When the fourth intermediate in the aqueous cleavage of the Si-O bond of SiF3-OSiH3 (a cluster model of SiO2) by H2PO4⁻ (3 further explicit waters, etchant at 1 mol/L, associative path; at this point: adduct) is calculated with ωB97M-V/SMD//B3LYP-D4, the Si-O Wiberg bond order (bond to the leaving group) is 0.37, the intrinsic atomic orbital charge on the central Si is 1.94 e and the intrinsic atomic orbital charge on the leaving O is -0.84 e.
When the first transition state in the aqueous cleavage of the Si-O bond of Si(OH)3-OSiH3 (a cluster model of SiO2) by water (3 further explicit waters, in pure water, associative path; at this point: Si-O forms) is calculated with ωB97M-V/SMD//B3LYP-D4, the Si-O Wiberg bond order (bond to the leaving group) is 0.65, the intrinsic atomic orbital charge on the central Si is 1.90 e, the intrinsic atomic orbital charge on the leaving O is -1.03 e and the Si-O Wiberg bond order (forming bond) is 0.23.
When the 1st intermediate of Si-O cleavage by aq. H2F3⁻ (Si(OSiH3)F2-OSiH3, cluster model for SiO2) (3 further explicit waters, etchant at 1 mol/L, associative path; at this point: adduct) is calculated with ωB97M-V/SMD//B3LYP-D4, the Si-O Wiberg bond order (bond to the leaving group) is 0.66, the intrinsic atomic orbital charge on the central Si is 1.99 e and the intrinsic atomic orbital charge on the leaving O is -1.01 e.
When the second transition state in the aqueous cleavage of the Si-O bond of Si(CH2NH2)(OH)2-OSiH3 (a cluster model of a low-k film or a silane's monolayer) by acid hydrolysis with H3O⁺ (3 further explicit waters, etchant at 1 mol/L, associative path; at this point: Si-O breaks and H transfer) is calculated with ωB97M-V/SMD//B3LYP-D4, the Si-O Wiberg bond order (bond to the leaving group) is 0.40, the intrinsic atomic orbital charge on the central Si is 1.79 e and the intrinsic atomic orbital charge on the leaving O is -0.92 e.